With r²SCAN, we obtain for Cd2PbO4 in C2/m a harmonic mean of the directional hole effective masses of 1.350 m_0.
With rMS-RPBEl, we obtain for AgLa3O6 in P2/m a harmonic mean of the directional hole effective masses of 2.356 m_0.
Calculations on AlN2Y in C2/m with DFT-LDA yield a harmonic mean of the directional hole effective masses of 0.948 m_0, a G_Hill of 62.22 GPa, a polycrystalline Young's modulus (Hill) of 162.3 GPa, a Hill-averaged Poisson ratio of 0.304 and a vL (polycrystal) of 7.039 km s⁻¹.
With r²SCAN, we obtain for Pb2CdSnTe4 in R3m a harmonic mean of the directional hole effective masses of 0.243 m_0.
Calculations on AgNaS4Y2 in Pm with TASK yield a harmonic mean of the directional hole effective masses of 1.176 m_0.
With SCAN, we obtain for AsLi2Mg2Sb in P4mm a harmonic mean of the directional hole effective masses of 0.399 m_0.
With GGA-PBEsol, we obtain for CdMg4S5 in I-4m2 a harmonic mean of the directional hole effective masses of 0.746 m_0, a G_Hill of 17.97 GPa, a polycrystalline Young's modulus (Hill) of 48.89 GPa, an elastic stiffness coefficient c11 of 89.12 GPa and an elastic stiffness coefficient c12 of 35.08 GPa.
With r²SCAN, we obtain for CdMg3SeTe3 in P3m1 a harmonic mean of the directional hole effective masses of 0.407 m_0.
With DFT-LDA, we obtain for AlBa2O5Y in Imma (remark: doubtful) a harmonic mean of the directional hole effective masses of 0.794 m_0.
With GGA-PBEsol, we obtain for CsKHfF6 in P312 (remark: doubtful) a harmonic mean of the directional hole effective masses of 3.275 m_0.
With GGA-PBEsol, we obtain for MgK2ZnH6 in Fm-3m (remark: doubtful: the gap is so narrow that the bands may be inverted) a harmonic mean of the directional hole effective masses of 0.442 m_0.
Calculations on Ge3Si7 in Imm2 with GGA-PBEsol yield a harmonic mean of the directional hole effective masses of 0.184 m_0, a G_Hill of 58.50 GPa, a polycrystalline Young's modulus (Hill) of 143.1 GPa, a Hill-averaged Poisson ratio of 0.223 and an empirical Vickers hardness estimate of 8.833 GPa.